{"compound": "AsCu₃", "space_group": "Pm3̄m", "method": "r²SCAN", "bulk modulus [GPa]": 137}